With GGA-PBEsol, we obtain for EuCd2As2 (P-3m1) (remark: doubtful) a density of states within about 0.2 eV of the Fermi level of 0.279 states/eV per atom and a spin polarisation near the Fermi level of 85.69 %.
Calculations on ordered Mg0.75Zn0.25O (Pm-3m) (P = 15 GPa) with DFT-LDA yield a lowest optical phonon at the zone centre (negative if imaginary) of 198.5 cm⁻¹ and a mean electronic relative permittivity of 3.589.
With GGA-PBEsol, we obtain for novgorodovaite (CaCH2O3Cl) ((001) biaxial strain, ε = +1%) (remark: doubtful) a hole mass (harmonic mean over directions) of 2.977 m_e.
With DFT-LDA, we obtain for CoAg (P63/mmc) (in the unit cell of CoPd) a density of states within about 0.2 eV of the Fermi level of 1.191 states/eV per atom, a mean Fermi velocity of 2.843 10⁵ m/s, a spin polarisation near the Fermi level of -72.98 % and a largest spin moment on one atom of 1.512 μB.
Calculations on ordered W0.25Mo0.75O3 (Pm) ((001) biaxial strain, ε = +4.5%) with rev-vdW-DF2 yield a hole mass (harmonic mean over directions) of 2.383 m_e, an energy relative to the unstrained cell of 33.33 meV/atom and a mean in-plane stress, positive in tension of 8.470 GPa.
Calculations on Bi2ScFeO6 (R3) with PET-OMat-S (machine-learned potential) yield a bulk modulus of 103 GPa.
With GFN1-xTB (tight binding), we obtain for InGa2P2As (I-4m2) a shear modulus (Hill average) of 32.30 GPa, a Young's modulus (Hill average) of 83.93 GPa, an elastic constant C11 of 116.7 GPa, an elastic constant C12 of 36.65 GPa, an elastic constant C13 of 55.22 GPa and an elastic constant C33 of 99.02 GPa.
Calculations on KO3Cl (Pnma) (+2.25% shear strain between [001] and [100]) with GGA-PBE (remark: doubtful) yield an electron effective mass of 3.53 electron masses.